| formula | symmetry | functional | result |
|---|---|---|---|
| monoclinic Ca₂WS₅ | No. 5 | DFT (PBEsol) | volume 25.5 Å³ per atom |
| orthorhombic Ti₄Mo₃Pt | No. 47 | MACE-MPA-0 (machine-learned potential) | lowest optical phonon at the zone centre (negative if imaginary) 76.19 cm⁻¹ |